Computed values

Task: estimate the HSE06 on r2SCAN geometries result for a Zn atom (bonded to 4 O; 3.33 Å from the defect) at an O vacancy holding two H (charge 0; as two H on metals; the missing O was bonded to 3 In; nearest metals In at 1.9 Å, In at 2.3 Å, In at 2.4 Å, Zn at 3.2 Å and Zn at 3.3 Å) in In-Zn-O in the amorphous phase (In:Zn at. ratio 1:1) (remark: such values missed their lab check; a learned potential made the glass; includes a lasting rearrangement of the glass).
Answer: zinc-67 quadrupolar coupling C_Q 31.9 MHz

Task: estimate the r2SCAN+rVV10 result for the band of the O-H stretch of OH bonded to Hf and In (mixed with the O-H stretch of OH bonded to Hf; one mode per cell) at the reacting site after the step Hf-O-H* + InMe3 → Hf-O-InMe2* + CH4 (earlier: HfCl4 binds at O-H and loses Cl as HCl, then H2O replaces the grafted group's Cl with OH, releasing HCl (three times)) on alpha-cristobalite SiO2 (101) surface carrying 4.9 × 10¹⁴ single silanols/cm² (1.6 nm² cell) (remark: the product may have lower forms).
Answer: average interatomic distance in the bonds that stretch 0.959 angstrom, Cartesian IFC between the bonded atoms in the bond direction 51.0 eV/Å² and contrib. of named motion to band 68 %